Calculated properties

Q: What does HSE06 (relaxed in HSE06) give for substitutional N at the O site in amorphous InGaZnO₄ (O site, d(Ga–O) = 1.89, 1.89 Å and d(In–O) = 2.20 Å in the defect-free cell) (remark: a learned potential made the glass; not checked against measurements, and a related check on crystals missed; the RPA puts such levels lower in energy; one site in one model)?
A: The (+1/-1) level's depth below the conduction band minimum is 0.68 eV.